TiP in P63/mmc by r²SCAN → magnetic moment 0.00 μB/atom
Y₃Al₅Si (21-31) surface in P-62m by GGA-PBEsol → E_surf 1.32 J/m2
Fe₃Te in Pmmn by r²SCAN → bulk modulus K 40 GPa
ScNb₃O₈ in P-4m2 by r²SCAN → shear modulus μ 61 GPa, tensile modulus 164 GPa
La3Ti2Ge4N11 in P4bm by HSE → magnetic moment 0.00 μB/atom
ScHf₂N₃ (10-12) surface in P-3m1 by r²SCAN → WF 1.93 eV
BaWO3F2 in Pmmn by HSE → formation energy per atom -2.84 eV per atom
Zn₃SeS₂ in Imm2 by HSE → computed band gap Eg 2.92 eV